Calculated properties

Formula	Space group	Case	Theory	Remark	Result
Ni3Si (trinickel silicide)	#221	Ca_Si center	r2SCAN	-	Ca Bader charge 1.12 e; Ca magnetic moment 0.01 μ_B; Ω_rel 11.5 Å3; shortest Ca-Ni interatomic distance 2.59 angstrom
MoN (molybdenum mononitride)	#62	Ca diffusion by exchange with a vacancy, on the Mo site, paired with a V_Mo, axes b < c < a	r2SCAN	a structure wasn't relaxed in its final electronic state	Bader charge on Ca at the saddle point 1.35 e; magnetic moment of Ca at the transition state 0.02 μ_B; V_rel (saddle point) 5.0 Å3; nearest calcium-nitrogen distance at the transition state 2.25 angstrom; nearest calcium-molybdenum distance at the transition state 2.81 angstrom
rhombohedral perovskite lanthanum aluminate	-	Ca_La-H_i associate, charge 0, atom: Ca with 1 H at 2.26 Å, 11 O at 2.42 to 2.98 Å and 2 Al at 3.05 to 3.06 Å, part of the defect	r2SCAN	-	ground-state q_Bader(Ca) 1.59 e